First-principles data

Compound; System; Theory; Remark; ¹⁷O QCC (C_Q) [MHz]
amorphous InGaZnO4 (cooled at 3 K/ps); "O atom (bonded to 2 In and 1 Ga; 3.80 Å from the defect) at interstitial H (charge +1; as a hydroxyl; nearest metals Ga at 2.3 Å, Zn at 2.4 Å, Zn at 2.5 Å, Ga at 2.6 Å and Zn at 3.2 Å)"; HSE06 on r²SCAN geometries; "such values missed their lab check; a learned potential made the glass"; 4.36